Computed values

zinc-blende CdS, -3.6% (001) biaxial strain, out-of-plane dimension fixed
functional: revTPSS
mean electron mass: 0.14 m_e
observed: unstrained CdS (P63mc): electron mass = 0.21 m_e (average weighted mass)

cubic Li2S, -2.4% isotropic strain within the (111) plane
functional: GGA-PBEsol
mean electron mass: 0.39 m_e